Simulation summary

Compound	Space group	Case	Functional	N(E) within ~0.4 eV of E$_{F}$ [states/eV per atom]
Ag2CuAl2	R3m	Pd substituting for Cu, 1 in 7	GGA-PBEsol	0.304
SrMgPd5P2	P4/mmm	Se substituting for P, 1 in 8	AM05	0.354